DFT results

Compound & System & Method & Remark & ΔE$_{ads}$ before reaction (negative if bound) [eV] & E(separated products) − E(separated reactants) [eV] & Reaction energy excluding product desorption (separated reactants to adsorbed products) [eV] & Product desorption energy [eV] \\
\hline
hydroxylated α-cristobalite SiO$_2$(101) with 4.9 single silanols per nm² & reaction W(CO)6 → W(CO)5* + CO (neutral ligand's displacement), 1.63 nm² cell & ωB97M-V//r2SCAN+rVV10 & not checked against measurements & -0.58 & 0.48 & 0.17 & 0.31 \\